DFT results

Zn6AuPt2 (space group No. 12)
functional: r2SCAN meta-GGA
elastic constant C11: 194 GPa
elastic constant C12: 134 GPa
elastic constant C13: 108 GPa
elastic constant C22: 180 GPa
elastic constant C23: 127 GPa
elastic constant C33: 184 GPa

ZrScY2Sb4 (space group No. 10)
functional: r2SCAN+rVV10
elastic constant C46: 24.3 GPa

La8Sb3As3 (space group C2)
functional: r2SCAN+rVV10
elastic constant C11: 101 GPa
elastic constant C12: 35.7 GPa
elastic constant C13: 47.2 GPa
elastic constant C22: 112 GPa
elastic constant C23: 33.9 GPa
elastic constant C33: 95.2 GPa

Ag6VF12 (space group R-3)
functional: r2SCAN meta-GGA
elastic constant C11: 58.4 GPa
elastic constant C12: 49.9 GPa
elastic constant C13: 34.9 GPa
elastic constant C33: 60.2 GPa
elastic constant C44: 4.0 GPa
elastic constant C14: 2.4 GPa

W8V (space group No. 139)
functional: r2SCAN meta-GGA
elastic constant C11: 532 GPa
elastic constant C12: 193 GPa
elastic constant C13: 194 GPa
elastic constant C33: 534 GPa
elastic constant C44: 138 GPa
elastic constant C66: 137 GPa

IrZrHf2N (space group No. 63)
functional: r2SCAN meta-GGA
elastic constant C44: 76.2 GPa
elastic constant C55: 125 GPa
elastic constant C66: 121 GPa

Nb3CrS6 (space group No. 182)
functional: r2SCAN meta-GGA
elastic constant C11: 213 GPa
elastic constant C12: 54.9 GPa
elastic constant C13: 38.5 GPa
elastic constant C33: 139 GPa
elastic constant C44: 69.4 GPa

Y4Ru3Cu (space group P4/mmm)
functional: r2SCAN meta-GGA
elastic constant C11: 173 GPa
elastic constant C12: 85.0 GPa
elastic constant C13: 67.2 GPa
elastic constant C33: 183 GPa
elastic constant C44: 40.1 GPa
elastic constant C66: 59.2 GPa

monoclinic potassium hexachlorotellurate(IV)
functional: r2SCAN+rVV10
elastic constant C44: 9.7 GPa
elastic constant C55: 8.6 GPa
elastic constant C66: 5.6 GPa
elastic constant C15: 1.1 GPa
elastic constant C25: -0.8 GPa
elastic constant C35: -1.4 GPa

Ir3MgLa2Ge4 (space group No. 115)
functional: r2SCAN meta-GGA
elastic constant C11: 193 GPa
elastic constant C12: 86.7 GPa
elastic constant C13: 106 GPa
elastic constant C33: 193 GPa
elastic constant C44: 58.5 GPa
elastic constant C66: 28.3 GPa

V2CdBaO7 (space group No. 62)
functional: r2SCAN meta-GGA
elastic constant C11: 108 GPa
elastic constant C12: 56.9 GPa
elastic constant C13: 38.4 GPa
elastic constant C22: 124 GPa
elastic constant C23: 29.0 GPa
elastic constant C33: 74.7 GPa

Co(VO)2(PO4)2·4H2O (space group P-1)
functional: r2SCAN+U
elastic constant C44: 8.5 GPa
elastic constant C55: 9.8 GPa
elastic constant C66: 39.4 GPa
elastic constant C14: 0.2 GPa
elastic constant C15: 0.6 GPa
elastic constant C16: -1.3 GPa

Ni3Sr2 (space group No. 164)
functional: r2SCAN+rVV10
elastic constant C11: 124 GPa
elastic constant C12: 43.1 GPa
elastic constant C13: 7.6 GPa
elastic constant C33: 56.2 GPa
elastic constant C44: 4.7 GPa
elastic constant C14: -0.8 GPa

CaPd2In2 (space group P21/m)
functional: r2SCAN meta-GGA
elastic constant C11: 160 GPa
elastic constant C12: 62.7 GPa
elastic constant C13: 56.4 GPa
elastic constant C22: 124 GPa
elastic constant C23: 50.7 GPa
elastic constant C33: 95.0 GPa

Hf2CAs (space group No. 194)
functional: r2SCAN meta-GGA
elastic constant C11: 300 GPa
elastic constant C12: 95.6 GPa
elastic constant C13: 124 GPa
elastic constant C33: 351 GPa
elastic constant C44: 155 GPa

FeCo2GeO6 (space group No. 146)
functional: r2SCAN+U
elastic constant C11: 383 GPa
elastic constant C12: 161 GPa
elastic constant C13: 137 GPa
elastic constant C33: 327 GPa
elastic constant C44: 81.1 GPa
elastic constant C14: 9.9 GPa

Zn4RhNi2 (space group No. 139)
functional: r2SCAN meta-GGA
elastic constant C11: 202 GPa
elastic constant C12: 120 GPa
elastic constant C13: 133 GPa
elastic constant C33: 159 GPa
elastic constant C44: 97.8 GPa
elastic constant C66: 87.5 GPa

spinel Fe2NiS4
functional: r2SCAN meta-GGA
elastic constant C11: 190 GPa
elastic constant C12: 67.0 GPa
elastic constant C44: 54.5 GPa

Hf2Ti4In2N (space group I4/mmm)
functional: r2SCAN meta-GGA
elastic constant C11: 201 GPa
elastic constant C12: 57.9 GPa
elastic constant C13: 108 GPa
elastic constant C33: 156 GPa
elastic constant C44: 84.3 GPa
elastic constant C66: 56.3 GPa

Au5Cu (space group No. 65)
functional: r2SCAN meta-GGA
elastic constant C44: 30.6 GPa
elastic constant C55: 42.5 GPa
elastic constant C66: 21.6 GPa

tetragonal plumbous oxide
functional: r2SCAN+rVV10
elastic constant C11: 75.8 GPa
elastic constant C12: 75.1 GPa
elastic constant C13: 18.9 GPa
elastic constant C33: 23.5 GPa
elastic constant C44: 21.4 GPa
elastic constant C66: 64.6 GPa

SrCaSe2 (space group P4/mmm)
functional: r2SCAN+rVV10
elastic constant C11: 91.8 GPa
elastic constant C12: 40.8 GPa
elastic constant C13: 16.6 GPa
elastic constant C33: 117 GPa
elastic constant C44: 25.5 GPa
elastic constant C66: 49.6 GPa

Zn3MoHf4 (space group No. 123)
functional: r2SCAN meta-GGA
elastic constant C11: 192 GPa
elastic constant C12: 109 GPa
elastic constant C13: 100 GPa
elastic constant C33: 166 GPa
elastic constant C44: 75.4 GPa
elastic constant C66: 81.1 GPa

Sc6Bi2SbSe3 (space group C2/m)
functional: r2SCAN meta-GGA
elastic constant C44: 68.8 GPa
elastic constant C55: 37.8 GPa
elastic constant C66: 36.9 GPa
elastic constant C15: 13.4 GPa
elastic constant C25: -10.7 GPa
elastic constant C35: -8.9 GPa

TcP3 (space group No. 62)
functional: r2SCAN meta-GGA
elastic constant C11: 423 GPa
elastic constant C12: 38.6 GPa
elastic constant C13: 103 GPa
elastic constant C22: 277 GPa
elastic constant C23: 102 GPa
elastic constant C33: 362 GPa

Ca8As5S (space group I-4)
functional: r2SCAN+rVV10
elastic constant C11: 105 GPa
elastic constant C12: 24.6 GPa
elastic constant C13: 23.6 GPa
elastic constant C33: 99.5 GPa
elastic constant C44: 21.7 GPa
elastic constant C66: 25.6 GPa

AuYS2 (space group No. 194)
functional: r2SCAN+rVV10
elastic constant C11: 74.6 GPa
elastic constant C12: 33.6 GPa
elastic constant C13: 58.4 GPa
elastic constant C33: 207 GPa
elastic constant C44: -0.1 GPa

In11Ni6La5 (space group No. 65)
functional: r2SCAN meta-GGA
elastic constant C44: 47.6 GPa
elastic constant C55: 39.9 GPa
elastic constant C66: 39.0 GPa

Zn5Rh8B4 (space group No. 65)
functional: r2SCAN meta-GGA
elastic constant C44: 94.2 GPa
elastic constant C55: 83.6 GPa
elastic constant C66: 61.0 GPa

ZrLa4N4 (space group No. 166)
functional: r2SCAN+rVV10
remark: elastically unstable
elastic constant C11: 178 GPa
elastic constant C12: 52.4 GPa
elastic constant C13: 50.5 GPa
elastic constant C33: 141 GPa
elastic constant C44: -16.0 GPa
elastic constant C14: 0.2 GPa

C12H12FNO3 (space group No. 2)
functional: r2SCAN+rVV10
elastic constant C44: 13.4 GPa
elastic constant C55: 10.3 GPa
elastic constant C66: 5.5 GPa
elastic constant C14: 4.0 GPa
elastic constant C15: -2.2 GPa
elastic constant C16: -2.0 GPa

V3OF7 (space group No. 20)
functional: r2SCAN+U
elastic constant C44: 60.9 GPa
elastic constant C55: 25.4 GPa
elastic constant C66: 19.0 GPa